DFT results

formula & symmetry & theory & electronic permittivity by r2SCAN & observed \\
\hline
rhombohedral perovskite barium cerate & - & DFT-r2SCAN & 4.92 & - \\
tetragonal La$_3$Si$_6$N$_{11}$ & No. 100 & DFT-r2SCAN & 5.13 & - \\
orthorhombic BaZnF$_4$ (barium zinc fluoride) & No. 36 & DFT-r2SCAN & 2.41 & - \\
orthorhombic CsCaI$_3$ (cesium calcium iodide) & No. 63 & DFT-r2SCAN & 3.41 & - \\
Li2Si6O13 & P-1 & DFT-r2SCAN & 2.22 & - \\
tetragonal K$_2$GeCl$_6$ & No. 87 & DFT-r2SCAN & 2.93 & - \\
tetragonal LiC$_2$O$_2$ & No. 87 & DFT-r2SCAN & 2.39 & - \\
Cd7In2Te10 & C2 & DFT-r2SCAN & 7.87 & - \\
TlZnMoO4(OH) & C2/m & DFT-r2SCAN & 3.49 & - \\
rhombohedral La$_3$Zn$_2$Sb$_3$O$_{14}$ & No. 166 & DFT-r2SCAN & 4.14 & - \\
double perovskite Ba$_2$YSbO$_6$ & - & DFT-r2SCAN & 3.95 & - \\
rhombohedral NaLi$_3$Zn$_2$Cl$_8$ & No. 166 & DFT-r2SCAN & 2.90 & - \\
Ca2ScNbO6 & R3 & DFT-r2SCAN & 4.40 & - \\
trigonal PbB$_2$O$_3$F$_2$ & No. 157 & DFT-r2SCAN & 3.28 & - \\
orthorhombic Li$_2$SiS$_3$ & No. 36 & DFT-r2SCAN & 4.06 & - \\
cubic Cs$_2$RbCoCl$_6$ & No. 225 & DFT-r2SCAN & 3.01 & - \\
RbGaO2 & Pna21 & DFT-r2SCAN & 3.03 & - \\
KCd4P3 & R-3m & DFT-r2SCAN & 10.20 & - \\
CaFe2O4-type BaLa$_2$O$_4$ & - & DFT-r2SCAN & 4.22 & - \\
AgBe2InTe4 & I-4, No. 82 & DFT-r2SCAN & 8.26 & - \\
rhombohedral KInI$_2$ & No. 166 & DFT-r2SCAN & 3.96 & - \\
skutterudite Sn$_3$Ir$_2$Se$_3$ & - & DFT-r2SCAN & 14.42 & - \\
trigonal KGaSbH & No. 156 & DFT-r2SCAN & 8.02 & - \\
orthorhombic La$_2$NBr$_3$ & No. 72 & DFT-r2SCAN & 4.52 & - \\
CaMgSi2P4 & I-4 & DFT-r2SCAN & 8.69 & - \\
LiBeSb & F-43m & DFT-r2SCAN & 11.50 & - \\
orthorhombic K$_2$PtP$_2$ & No. 63 & DFT-r2SCAN & 8.24 & - \\
tetragonal BeGa$_2$Te$_4$ & No. 82 & DFT-r2SCAN & 8.97 & - \\
monoclinic NaAsSe$_2$ & No. 6 & DFT-r2SCAN & 11.09 & - \\
monoclinic GaSe (gallium selenide) & No. 12 & DFT-r2SCAN & 7.24 & GaSe (phase not stated): electronic permittivity 6.55 \\
orthorhombic SrSiO$_2$(OH)$_2$ & No. 43 & DFT-r2SCAN & 2.70 & - \\
tetragonal Rb$_2$(N$_3$)Br & No. 139 & DFT-r2SCAN & 2.55 & - \\